Computed values

half-Heusler TiIrAs (F-43m) | PBEsol | shear modulus μ 66 GPa | elastic modulus 177 GPa
rhombohedral Sr2SbI (R-3m) | r2SCAN | shear modulus μ 15 GPa | elastic modulus 36 GPa
monoclinic SrFe2O4 (P21) | r²SCAN+U | shear modulus μ 31 GPa | elastic modulus 80 GPa
monoclinic K2Ba4Hf4RuOsO18 (P2/m) | r2SCAN | shear modulus μ 107 GPa | elastic modulus 266 GPa
triclinic BaFe2O3(OH)2·9H2O (P-1) | r²SCAN+U+rVV10 | shear modulus μ 12 GPa | elastic modulus 31 GPa
Hg4InAsSe4 (R3m) | r²SCAN+rVV10 | shear modulus μ 15 GPa | elastic modulus 41 GPa
monoclinic VP2O6 (C2/c) | r²SCAN+U | shear modulus μ 41 GPa | elastic modulus 102 GPa
cubic HoIr3B (Pm-3m) | PBEsol | shear modulus μ 120.9 GPa | elastic modulus 312 GPa
Rb3SeS2 (Immm) | r²SCAN+rVV10 | shear modulus μ 5 GPa | elastic modulus 13 GPa
K2Cu3Ni2F15 (R-3m) | r²SCAN+U | shear modulus μ 51 GPa | elastic modulus 131 GPa
tetragonal Ba2Ca2Sb2O (I4/mmm) | r2SCAN | shear modulus μ 29 GPa | elastic modulus 71 GPa
cubic Cs2PtH6 (Fm-3m) | r2SCAN | shear modulus μ 5 GPa | elastic modulus 14 GPa